According to hybrid DFT (HSE06), V3Al (Cmmm, orthorhombic) has a density of states within about 0.4 eV of the Fermi level of 0.829 states/eV per atom.

At the hybrid DFT (HSE06) level, the (101) surface plane of Hf4ZnGa (P4/mcc, tetragonal) (8.1 Å thick layer) (remark: doubtful: it includes the strain energy of another functional's geometry) shows a surface energy of 1.9 J/m².

According to HSEsol, Rb2NbF6 (P-3m1, trigonal) has a density of states within about 0.4 eV of the Fermi level of 0.253 states/eV per atom.

According to rev-vdW-DF2, a (101) film of NiCuIn4 (about 7 Å thick ({111} on the underlying cubic axes), with Au for the outermost In) has a calculated band gap of 0.0 eV.

According to vdW-DF3-opt1, neutral Vac_Te in Cd4Se3Te (P-4m2, tetragonal) (relative to the pure elements, supercell of 32 atoms) (remark: doubtful: it includes the strain energy of another functional's geometry) has a formation energy of 2.6 eV.

According to rVV10, a sheet of NdTe3 (Cmcm) (2 layers) (remark: doubtful) has a density of states within about 0.2 eV of the Fermi level of 0.514 states/eV per atom.

According to DFT (r2SCAN), the (010) surface plane of AuAl (Pnma, orthorhombic) (8.8 Å thick layer) has a mean distance to the nearest neighbour of 2.539 Å, a distance between the film's outermost nuclei of 6.869 Å and a shortest distance between two atoms of 2.503 Å.

According to hybrid DFT (HSE06), the (100) surface plane of Zr2Al3 (Fdd2, orthorhombic) (7.2 Å thick layer) has a density of states within about 0.2 eV of the Fermi level of 0.532 states/eV per atom.

At the DFT (r2SCAN) level, GaSiTe4 (I-4, tetragonal) shows a lattice constant a of 6.040 Å and a lattice constant c of 10.72 Å.

At the r2SCAN+SOC level, Ga_Sb in NiAs-type CoSb (1 in every 16 substituted) (remark: doubtful: it includes the strain energy of another functional's geometry) shows a substitution energy of 0.3 eV.

At the optB86b-vdW level, the (10-10) surface of LaPtPdIn (P63mc) (8.0 Å film) (remark: doubtful: it includes the strain energy of another functional's geometry) shows a surface energy of 1.5 J/m².

According to DFT (PBEsol), the (100) surface plane of YCu2Si2 (I4/mmm, tetragonal) (7.9 Å thick layer) has a work function of 4.2 eV.